Computed values

Within harmonic transition-state theory on rev-vdW-DF2, Ir(CH2CHCH2)(CO)3* → Ir(CO)3* + CH2CHCH2* on Ir(111) (remark: this method missed its lab check on barriers; it probably has a faster way to split) is found to have a log10(k_rev/s⁻¹) at 300 °C, per site at unit coverages of 1.9 and a log10 of the reactive sticking coefficient at 300 °C of 0.0. Within harmonic transition-state theory on r²SCAN+rVV10//rev-vdW-DF2, the reaction Ti(NH3)Cl4* → Ti(NH3)Cl3* + Cl* on N/Ti-terminated TiN(100) (remark: the same calculation in rev-vdW-DF2 missed its lab check on barriers; a lower minimum than the products' lies just after the saddle) is found to have a log10(k_rev/s⁻¹) at 300 °C, per site at unit coverages of 10.6. Within harmonic transition-state theory on optB88-vdW//rev-vdW-DF2, decomposition of adsorbed RuCl2(CO)2 to adsorbed RuCl2(CO) and adsorbed CO on Ru(0001) with 5.9 preadsorbed N atoms per nm² (1.02 nm² cell) (remark: the same calculation in rev-vdW-DF2 missed its lab check on clean surfaces' barriers; the layer rearranges into a higher form than its reference, and a lower one may exist; the barrier may be too high, as the path starts above the reactants' lowest state; the saddle has no imaginary mode on a rigid slab) is found to have a log10(k_rev/s⁻¹) at 300 °C, per site at unit coverages of 0.6. Within harmonic transition-state theory on r²SCAN+rVV10//rev-vdW-DF2, the reaction CO2* → CO* + O* on Al-terminated Al3Ta(110) (remark: the same calculation in rev-vdW-DF2 missed its lab check on barriers; the saddle has no imaginary mode on a rigid slab; a lower minimum than the products' lies just after the saddle) is found to have a log10(k_rev/s⁻¹) at 300 °C, per site at unit coverages of 3.7. the reaction Mo(N(CH3)2)(NH)* → Mo(HN(CH3)2)N* on Mo/N-terminated β-Mo2N(001) was studied in harmonic transition-state theory on optB88-vdW//rev-vdW-DF2 (remark: the same calculation in rev-vdW-DF2 missed its lab check on barriers; the program warned about an electronic state), where its lg(k_rev/s⁻¹) at 300 °C equals 1.5. Within harmonic transition-state theory on optB88-vdW//rev-vdW-DF2, AlH2I* → AlH2* + I* on Mo(110) (remark: the same calculation in rev-vdW-DF2 missed its lab check on barriers) is found to have a log10(k_rev/s⁻¹) at 300 °C, per site at unit coverages of 9.8 and a log10 of the reactive sticking coefficient at 300 °C of 0.0. Within harmonic transition-state theory on RPBE//rev-vdW-DF2, the PtCl2(CO)2(a) + SiCl3(a) → PtCl(CO)2(a) + SiCl4(a) step at the silicon-terminated (011) plane of PtSi (indexed with b < a < c) (remark: a bond is so stretched that an adsorbate may be little more than its pieces; further bonds break past the saddle) is found to have a log10(k_rev/s⁻¹) at 300 °C, per site at unit coverages of 2.8. the reaction Rh(cod)(Cp)* + O* → Rh(cyclo[CH2CH2CHCHCH2CHCHCH])(Cp)* + OH* on Rh(111) (cod: 1,5-cyclooctadiene) was studied in harmonic transition-state theory on r²SCAN+rVV10//rev-vdW-DF2 (remark: the same calculation in rev-vdW-DF2 missed its lab check on barriers; a bond is so stretched that an adsorbate may be little more than its pieces; DFT didn't follow the whole path; the slab's lower magnetic state isn't used), where its log10(k_rev/s⁻¹) at 300 °C, per site at unit coverages equals -12.3. the reaction TiF4* + SiH3* → TiF3* + SiH3F* on Si-terminated C49-TiSi2(021) (axes a < c < b) was studied in harmonic transition-state theory on optB88-vdW//rev-vdW-DF2 (remark: the same calculation in rev-vdW-DF2 missed its lab check on barriers; the surface itself rearranges; only an estimate, as no saddle converged; further bonds break past the saddle), where its log10(k_rev/s⁻¹) at 300 °C, per site at unit coverages equals 6.8. Within harmonic transition-state theory on optB88-vdW//rev-vdW-DF2, the conversion of H2O* + O* to 2 OH* on the Si-terminated NbSi2(10-12) slab (remark: the same calculation in rev-vdW-DF2 missed its lab check on barriers) is found to have a log10(k_rev/s⁻¹) at 300 °C, per site at unit coverages of 7.1. Within harmonic transition-state theory on RPBE//rev-vdW-DF2, surface decomposition of SiHN(CH3)2* to SiN(CH3)2* + H* on the Si termination of tetragonal-phase WSi2(112) (remark: the barrier may be too low, as DFT didn't follow the whole path) is found to have a log10(k_rev/s⁻¹) at 300 °C, per site at unit coverages of 7.4. Within harmonic transition-state theory on optB88-vdW//rev-vdW-DF2, the elementary step TiBr4* + AlI3* → AlBrI3* + TiBr3* on the Al-terminated (110) surface of γ-TiAl (remark: the same calculation in rev-vdW-DF2 missed its lab check on barriers; no saddle, as the path falls straight to the products; a reactant or product has no intact minimum) is found to have a log10(k_rev/s⁻¹) at 300 °C, per site at unit coverages of 5.7.